Compound, Space group, Functional, Density of states at the Fermi energy [per eV per atom]
Ba₆AuP₂N, "P2₁/c, No. 14", r2SCAN+rVV10, 0.18
HfZr₅Ga₃, "P6₃/mcm, No. 193", DFT-r2SCAN, 0.90
LaMg₆Cu₂, "P4/mmm, No. 123", DFT-r2SCAN, 0.55
MnAg₃Au₁₂, "P4/mmm, No. 123", DFT-r2SCAN, 0.27
Ho₂Fe₂O₇, "Fd3̄m, No. 227", r2SCAN+U, 0.17
Sr₂RhIrN₂, "Pmmm, No. 47", DFT-r2SCAN, 0.31
Sr₂Pt₃, "Immm, No. 71", DFT-r2SCAN, 0.32
Eu₃MnAlS₇, "P6₃, No. 173", DFT-r2SCAN, 1.00